The band of the torsion of NH3 bonded to Al (mixed with the motion of the slab's own bonds; one mode per cell) on AlN(0001) with 0.75 ML NH2 and 0.25 ML NH3 on the top-layer Al atoms (slab model with a cell area of 1.0 nm²) was studied in rev-vdW-DF2 (remark: not checked against measurements; the slab has an unscreened polarization field), where its infrared intensity (per cell, field normal to the surface) equals 14 km/mol. A C atom (bonded to 3 H and C; 4.3 Å above the adsorbate-free surface's top heavy atom) of intact adsorbed tBuCOOH on pristine TiN (100) facet (adsorption density 0.86 nm⁻²) was studied in r2SCAN ΔSCF on r2SCAN+rVV10 geometries (remark: not checked against measurements; at best metastable, as a reacted form is lower), where its initial-state part of the C 1s shift (relative to C bonded to 3 H and C in gaseous tBuCOOH, after adding the adsorbate-free surface's work function) equals -0.46 eV. amorphous CuAl2 (a-CuAl2) (quenched from the melt) was studied in GGA-PBEsol (remark: a learned potential made the glass), where its typical distance from Cu to the nearest Cu equals 2.53 Å, its typical distance from Cu to the nearest Al equals 2.46 Å and its typical distance from Al to the nearest Al equals 2.69 Å. Within HSE06 on r2SCAN geometries, a Ga atom (bonded to 4 O; 3.11 Å from the defect) at interstitial H (charge -1; as a hydroxyl; nearest metals Zn at 2.4 Å, Ga at 2.5 Å, Ga at 2.7 Å, Zn at 2.9 Å and Zn at 2.9 Å) in a-InGaZnO4 (remark: such values missed their lab check; a learned potential made the glass; it may ionize in a larger cell; metals trap two of the electrons, and in HSE06 such forms are almost never as stable as charge +1) is found to have a quadrupole coupling C_Q of ⁷¹Ga of 40.9 MHz. an O vacancy with added F near the interface of amorphous SiO2 on amorphous InGaZnO4 (model 2) (2.3 Å into the amorphous InGaZnO4 from interface 1) was studied in r2SCAN meta-GGA (remark: one site in one model; the defect moves or rebonds away from this site; an unsure charge correction; a lower structure may be missing; not checked against measurements), where its binding energy (positive if bound) relative to a free F atom (Fermi level at the VBM of amorphous InGaZnO4) equals 2.63 eV, its binding energy (positive if bound) relative to a free F atom (Fermi level at mid-gap of amorphous InGaZnO4) equals 3.38 eV and its binding energy (positive if bound) relative to a free F atom (Fermi level at the CBM of amorphous InGaZnO4) equals 4.14 eV. Within rev-vdW-DF2, Al(Me-amd)(CH3)2 adsorbed on Rh(111) (Me-amd: N,N'-dimethylacetamidinate) (remark: some starts fell apart, so it may be short-lived) is found to have a zero-point energy change on adsorption of 0.05 eV, a net Bader charge on the adsorbate of 0.60 e, a work function change on adsorption (one adsorbate per 1.01 nm²) of -1.58 eV and a highest harmonic wavenumber of the adsorbate of 3078 cm-1. H2 adsorbed on a full inhibitor layer of bis(dimethylamino)dimethylsilane (bound by SiMe2(NMe2)2 + H* → SiC4H12N* + C2H7N; 2.0 per nm²) on β-Si3N4(0001) with 6.0 OH and 6.0 NH per nm² (1.50 nm² cell) was studied in transition-state theory on ωB97M-V//r2SCAN+rVV10 (remark: r2SCAN+rVV10 missed its lab check on layers' densities and losses; the slab has a lower form), where its log10 of the rate constant of molecular desorption in s⁻¹ (150 °C) equals 11.5, its log10 of the rate constant of molecular desorption in s⁻¹ (250 °C) equals 11.4, its log10 of the rate constant of molecular desorption in s⁻¹ (350 °C) equals 11.3 and its log10 of the rate constant of molecular desorption in s⁻¹ (450 °C) equals 11.2. Within r2SCAN ΔSCF on r2SCAN+rVV10 geometries, a C atom (in C8H13HfO; bonded to 3 H and Hf) of the adsorbed product of the step O-H* + Hf(MeCp)2Me(OMe) → O-Hf(MeCp)Me(OMe)* + MeCpH on silanol-terminated SiO2 (α-cristobalite, (101) face) with 4.9 single ≡Si–OH sites per nm² (adsorption density 0.61 nm⁻²) (remark: not checked against measurements; the product may have lower forms) is found to have a core-level C 1s binding-energy shift (relative to C bonded to 3 H and Hf in gaseous Hf(MeCp)2Me(OMe)) of 0.43 eV, an initial-state part of the C 1s shift (relative to C bonded to 3 H and Hf in gaseous Hf(MeCp)2Me(OMe)) of 0.82 eV and a final-state (screening) part of the C 1s shift (relative to C bonded to 3 H and Hf in gaseous Hf(MeCp)2Me(OMe)) of -0.39 eV. the second transition state in the aqueous cleavage of the Si-Si bond of Si(OH)3-SiH2OH (a cluster model of silicon) by HF2⁻ (3 further explicit waters, etchant at 1 mol/L, associative path; at this point: Si-Si breaks) was studied in ωB97M-V/SMD//B3LYP-D4, where its Si-Si Wiberg bond order (bond to the leaving group) equals 0.27, its intrinsic atomic orbital charge on the central Si equals 1.88 e and its intrinsic atomic orbital charge on the leaving Si equals 0.22 e. Within LAK + Landauer transport, the asymmetric 48.9° grain boundary (1 -4 0)/(-10 -2 7) (Σ51) in CsCl-type OsAl (remark: the same calculation in r2SCAN missed its lab check on pure metals' clean boundaries; a lower structure may exist) is found to have a specific resistance of 1.89 fΩ m², a mean electron reflection probability (incident from the (1 -4 0) grain) of 70.5 %, a mean electron reflection probability (incident from the (-10 -2 7) grain) of 72.0 % and a Landauer conductance per area of 0.3770 ×10¹⁵ S/m². Cl on O's site in amorphous In-Ga-Zn oxide (In:Ga:Zn = 10:1:1) (at an O site originally bonded to In at 2.15 Å, In at 2.15 Å, In at 2.21 Å, In at 2.21 Å, Fermi level at the conduction band minimum, against ½Cl2 and ½O2) was studied in HSE06 hybrid DFT (remark: a learned potential made the glass; not checked against measurements; one site in one model), where its formation energy (charge +1) equals 2.68 eV. A substitutional S impurity in cubic diamond (C) (q = +1, 1 unpaired spin, without phonon-carrier scattering) was studied in HSE06 (partly with r2SCAN force constants) + T-matrix and Boltzmann transport (remark: the same calculation in r2SCAN missed its lab check on dopants that give free carriers; leaves out scattering by the defect's spin or reorientation; rough, as it's largely extrapolated to long waves; from a small supercell, whose images affect the defect strongly; the force constants are rough), where its lattice thermal conductivity at 300 K (1e21 defects/cm³) equals 225 W/(m K).